Calculated properties

We ran HSE06 on the F(O)-Cl(O) associate in baddeleyite (ZrO2) (charge +1, spin 1/2, on the O site with 3 Zr at a mean 2.09 Å and the O site with 3 Zr at a mean 2.09 Å, about C1 symmetry, nucleus: Zr with 5 O at 2.11 to 2.21 Å, 1 F at 2.30 Å and 1 Cl at 2.45 Å, with the most spin) (remark: hardly checked against measurements for such a metal; the orbital term is left out, and may be large; the isotropic part lacks core polarization) and found that its axial ⁹¹Zr hyperfine coupling b (A∥ = a + 2b) is 13.6 MHz.
When an Ir(Ti) center in rutile TiO2 (charge -1, atom: Ti with 6 O at 1.90 to 2.00 Å, 2.9 Å from the defect) is calculated with r2SCAN ΔSCF (remark: such values missed their lab check, which had only other elements; less sure, as charge may have moved towards the hole), the core-level Ti 2p binding-energy shift (relative to the perfect crystal) is -0.51 eV and the final-state (screening) part of the Ti 2p shift (relative to the perfect crystal) is -0.34 eV.
We ran HSE06 on the Si(Al)-Cl(O) associate in α-Al2O3 (charge -1, spin 1/2, about C1 symmetry, nucleus: O with 4 Al at 1.87 to 1.98 Å, 2.72 Å from the atom with the most spin) and found that its principal ¹⁷O hyperfine value (smallest in size) is -20.4 MHz, its principal ¹⁷O hyperfine value (middle in size) is -20.5 MHz, its principal ¹⁷O hyperfine value (largest in size) is -29.4 MHz and its core-polarization part of the isotropic ¹⁷O hyperfine coupling is 1.97 MHz.
We ran rev-vdW-DF2 on EtCpH adsorbed on Ni/Si-terminated NiSi(111) precovered with 1.9 (EtCp) per nm² (1.54 nm² cell, EtCpH: 1-ethylcyclopentadiene) (remark: this method missed its lab check on clean surfaces) and found that its adsorption energy (negative if bound) is -1.78 eV.
When interstitial Ti in amorphous La2O3 (charge +4, mean over cells) is calculated with r2SCAN (remark: not checked against measurements; a learned potential made the glass; a saddle is unconfirmed; a lower path may be missing; the glass settles at the lowest site, which raises the barrier), the barrier to migrate 10 Å from its lowest site is 8.38 eV.
When N2O adsorbed on Ru(0001) precovered with 2.9 PF3 per nm² (1.02 nm² cell) is calculated with rev-vdW-DF2, the net Bader charge on the adsorbate is -1.16 e, the work function change on adsorption is 0.14 eV and the highest harmonic wavenumber of the adsorbate is 854 cm-1.
We ran r2SCAN+rVV10 on layered hexagonal (held flat) ZnO with Mn on 33.3% of the cation sites (stress-free, one quasi-random Zn32Mn16O48 cell) and found that its mean Bader charge of Zn is 1.30 e, its mean Bader charge of Mn is 1.46 e and its mean Bader charge of O is -1.35 e.
When a Pb(Ba) center in rhombohedral BaTiO3 is calculated with r2SCAN with HSE06 band edges (remark: a further charge may be stable), the highest stable charge is 2 e and the lowest stable charge is 0.00 e.
We ran r2SCAN on diffusion of the interstitial O along the coincidence interface of C54 TiSi2(001) with N-terminated wurtzite AlN(000-1) (matched at 4:9 surface cells, rotated by 0.1°, AlN strained by 2.5% and 1.9%, with a the shortest axis and c the longest) (remark: this method missed its lab check; an idealized interface) and found that its segregation energy from the same defect in bulk TiSi2 (negative if bound) is -2.88 eV.
When the reaction CC(O)CHC(CF2)O* → CC(O)CHC(CF)O* + F* on Al/Cu-terminated η2-CuAl(001) (axes b < c < a) is calculated with rev-vdW-DF2 (remark: not checked against measurements; the surface itself rearranges), the reaction energy (each species adsorbed separately) is -1.58 eV.
We ran RPBE//r2SCAN+rVV10 on the reaction H* + Br* → HBr(g) (recombinative desorption) at neighbouring atoms of two dimers in one row (Ge-H and Sn-Br) on otherwise clean Ge(001)-2×1 (2.56 nm² cell) (remark: r2SCAN+rVV10 missed its lab check on barriers; no saddle was found) and found that its activation barrier is 1.20 eV.
We ran r2SCAN+rVV10//rev-vdW-DF2 on solid Os(C5Me5)(C10H11) (C10H11 has SMILES [CH2-]C(C)=Cc1ccccc1) (molecular crystal, space group P21/c, 4 formula units per primitive cell, hypothetical packing copied from the Ru analogue) (remark: the same calculation in rev-vdW-DF2 missed its lab check on differences between like compounds) and found that its static sublimation energy (no vibrations) is 125.7 kJ/mol and its sublimation enthalpy at 298 K (estimated as the static energy minus 2RT) is 120.8 kJ/mol.
When α-In2Se3-prototype monolayer AlInSSe2 (top to bottom Se-In-S-Al-Se) (the polar form is the one with its fourfold metal below, in the reversed form with its fourfold metal above, on the polar form's lattice) is calculated with HSE06 on r2SCAN+rVV10 geometries (remark: not checked against measurements), the valence band maximum relative to the vacuum above (at K) is -5.694 eV and the conduction band minimum relative to the vacuum above (at Γ) is -3.382 eV.
We ran DD-r2SCAN + one-dimensional multiphonon theory with HSE06 coupling on the O(i)-H(i) associate in monoclinic HfO2 (net spin 1 μB at charge -2 and 0 μB at charge -3, in a metastable form at charge -2) (remark: one charge is never the lowest (negative U); the pair isn't bound at some charges; the host also self-traps holes; from an extrapolated curve; other routes probably dominate; such values missed their lab check badly, and real capture can be far faster) and found that its direct multiphonon capture cross-section at 300 K (hole capture at charge -3) is 2e-20 cm².
We ran r2SCAN+rVV10 with HSE06 band edges on a P(i) center in ordered GeSe0.25S0.75 [P-1, #2] (an ordered alloy, in the growth that favours it most, with chemical potentials relative to the elements of -0.09 eV for P) (remark: a lower state may be missing; not checked against measurements) and found that its formation energy with Fermi level at valence band top (charge +3) is 1.43 eV, its formation energy with Fermi level at valence band top (charge +2) is 1.57 eV, its formation energy with Fermi level at valence band top (charge +1) is 1.66 eV, its formation energy with Fermi level at valence band top (charge 0) is 1.94 eV, its formation energy with Fermi level at valence band top (charge -1) is 2.04 eV and its formation energy with Fermi level in mid gap is 1.23 eV.
When a Ga atom (bonded to 4 O; to 5 O without the defect; 2.27 Å from the defect) at an O vacancy holding two H (charge +2; as one H on metal and a hydroxyl; the missing O was bonded to 3 Ga; nearest metals Ga at 1.9 Å, Ga at 2.3 Å, Ga at 2.5 Å, Ga at 2.7 Å and Ga at 2.9 Å) in amorphous Ga2O3 is calculated with HSE06 on r2SCAN geometries (remark: such values missed their lab check; a learned potential made the glass), the quadrupole coupling C_Q of ⁷¹Ga is 24.7 MHz.
When Ga on B's site at the coherent twin boundary on (111) in BP [F-43m] (a rotation twin, charge 0, relative to its site in the bulk) is calculated with HSE06 on r2SCAN geometries (VASP) (remark: not checked against measurements), the site energy (1.0 Å from the fault's middle towards the anion face, in hexagonal stacking) is -0.117 eV and the site energy (1.6 Å from the fault's middle towards the cation face, in cubic stacking) is -0.070 eV.
When Hf(NMe2)4 adsorbed on β-Si3N4(0001) with 6.0 Cl and 6.0 NH per nm² (coverage 0.67 per nm², intact) is calculated with r2SCAN+rVV10, the deformation energy of the surface is 0.00 eV, the deformation energy of the adsorbate is 0.03 eV, the interaction energy of the deformed adsorbate and surface is -0.60 eV and the nonlocal dispersion term of the adsorption energy is -0.48 eV.
When an O atom (of a hydroxyl; neighbours Ga at 1.91 Å (which has 5 O), In at 2.32 Å (6 O); H at 0.973 Å; 0.97 Å from the defect) at interstitial H (charge +1; as a hydroxyl; nearest metals Ga at 2.4 Å, In at 2.7 Å, Ga at 2.8 Å, Ga at 3.0 Å and In at 3.2 Å) in a-InGaO (In:Ga = 2:1) (1 eV broadening, energy scale calibrated to ZnO's measured peak) is calculated with LAK with a full core hole on r2SCAN geometries (remark: not checked against measurements; a learned potential made the glass), the peak cross-section of the O K-edge absorption (1st of 2 peaks) is 1.79 Mb and the peak cross-section of the O K-edge absorption (2nd of 2 peaks) is 0.80 Mb.
We ran TASK on an As vacancy with added F near the interface of pseudomorphic In0.5Ga0.5As on InP(001) (0.8 Å into the In0.5Ga0.5As from interface 1) (remark: one site in one model; a metastable level in HSE06; the same calculation in HSE06 missed its lab check) and found that its transition level above valence band of In0.5Ga0.5As (+2/+1) is 0.49 eV.
When one adsorbed Pt atom on an Ir(100) substrate is calculated with r2SCAN+rVV10, the distance to the nearest Ir atom (at the easiest hop's saddle) is 2.43 Å, the height above the clean surface's outermost atom (at the easiest hop's saddle) is 1.97 Å, the Bader charge (at the easiest hop's saddle) is -0.18 e and the magnitude of its Hirshfeld spin moment (at the easiest hop's saddle) is 0.00 μB.
We ran binary-encounter-Bethe (BEB) theory on Hartree-Fock orbitals with an ωB97M-V threshold on gaseous GaMe2(vinyl) (name: dimethyl(vinyl)gallium) (remark: not checked against measurements) and found that its electron-impact ionization rate coefficient (Maxwellian electrons, kT = 2 eV) is 4.4e-16 m³/s and its electron-impact ionization rate coefficient (Maxwellian electrons, kT = 3 eV) is 3.3e-15 m³/s.
We ran rev-vdW-DF2 on the band of the bend of OH bonded to Si (the lower in wavenumber of 2 such; one mode per cell) at the reacting site after the step O-H* + SiMe3(NC4H8) → O-SiMe2(NC4H8)* + CH4 on α-cristobalite SiO2(101) with 4.9 single silanols per nm² (1.6 nm² cell) (remark: not checked against measurements; the product may have lower forms) and found that its infrared intensity (per cell, field normal to the surface) is 0.5 km/mol.
We ran PBEsol ΔSCF on r2SCAN geometries on the La(Zr)-C(O) associate in ordered Hf0.5Zr0.5O2 [Pc, #7] (polar orthorhombic phase, Hf and Zr in alternate (001) planes, charge +1, on the O site with 2 Hf at 2.13 to 2.25 Å and 2 Zr at 2.13 to 2.26 Å, atom: Hf with 6 O at 2.04 to 2.18 Å and 1 C at 2.38 Å, 2.4 Å from the defect) (remark: such values missed their lab check, which had only other elements; the frozen core may make Hf's shifts 10 to 20% too large) and found that its core-level Hf 4f binding-energy shift (relative to the perfect crystal) is -0.33 eV.
When Sb_5/ZnO(10-10) (wurtzite, bare surface) (unreacted with the surface) is calculated with r2SCAN+rVV10 (remark: this method missed its lab check; the flat form isn't level), the energy of the heaped or upright form less the flat-lying form is -0.04 eV.
We ran ωB97X-D3(BJ) on the gas-phase ligand exchange SiHI2CH2CH3 + Zn(C2H5)2 → SiI2(CH2CH3)2 + ZnH(C2H5) and found that its reaction entropy at 298 K and 1 bar is -24.2 J/(mol K) and its zero-point contribution to the reaction enthalpy is -1.7 kJ/mol.
We ran r2SCAN on an In atom (neighbours O at 2.00, 2.13 and 2.15 Å; H at 1.73 Å; nearest metal Zn at 3.29 Å; 1.73 Å from the defect) at an O vacancy with one H 3.5 Å away (charge -1; as H on metal; the missing O was bonded to 3 In and 1 Zn; the metals nearest to the vacant site are Zn at 1.5 Å, Zn at 1.7 Å, Zn at 1.8 Å, Zn at 2.4 Å and Zn at 3.2 Å) in amorphous InGaZnO4 (remark: such values missed their lab check, which had only other elements; a learned potential made the glass; metals trap two of the electrons, and in HSE06 such forms are almost never as stable as charge +1; includes a lasting rearrangement of the glass) and found that its quadrupole coupling C_Q of ¹¹⁵In is -414 MHz and its field-gradient asymmetry η is 0.25.
We ran RPBE on rescaled rev-vdW-DF2 geometries on Rh in place of one Ni atom 1.4 Å below the Al-terminated NiAl(100) surface (remark: the same calculation in rev-vdW-DF2 missed its lab check on pure metals) and found that its segregation energy (from the like site 4.3 Å deep, negative if this site is favored) is -0.08 eV.
We ran RPBE on a single magnesium adatom at an A-type step, with its square microfacet, on Au(111) (remark: the adatom is metastable, as it's lower once it enters or rearranges the surface) and found that its energy at the step's foot relative to the terrace is -0.691 eV.
When an I atom (bonded to 3 W of the surface) of reacted TiI4 (split into I3Ti (on W) and I (on W)) on clean W(110) (coverage 0.88 per nm²) is calculated with r2SCAN on r2SCAN+rVV10 geometries (remark: other products may be lower), the Bader charge of I (ground state) is -0.48 e, the Bader charge of I (with the core hole, counting its charge) is -0.13 e and the adsorbate's gain of Bader electrons with the core hole (which overstates the charge transfer) is 0.74.
We ran r2SCAN on tetragonal (P42/nmc) ZrO2 with Ga on 9.38% of the cation sites and V on 9.38% of the cation sites (stress-free, one quasi-random Zr26Ga3V3O64 cell) (remark: the same calculation in r2SCAN+rVV10 missed its lab check; the tetragonal cell is distorted, and is tetragonal only on average; functionals disagree widely) and found that its mean static permittivity (at fixed strain) is 31.3, its lowest principal static permittivity (at fixed strain) is 18.8, its middle principal static permittivity (at fixed strain) is 32.1 and its highest principal static permittivity (at fixed strain) is 42.9.
We ran HSE06 on the H(i)-Al(Y) associate in cubic Y2O3 [Ia-3, #206] (charge 0, spin 1/2, on the Y site with 6 O at a mean 2.28 Å, about C1 symmetry, nucleus: O with 4 Y at 2.24 to 2.30 Å and 1 H at 2.45 Å, 2.45 Å from the atom with the most spin) (remark: this charge is never the stable one) and found that its principal ¹⁷O hyperfine value (smallest in size) is -3.40 MHz, its principal ¹⁷O hyperfine value (middle in size) is -3.65 MHz, its principal ¹⁷O hyperfine value (largest in size) is -19.2 MHz and its core-polarization part of the isotropic ¹⁷O hyperfine coupling is 4.09 MHz.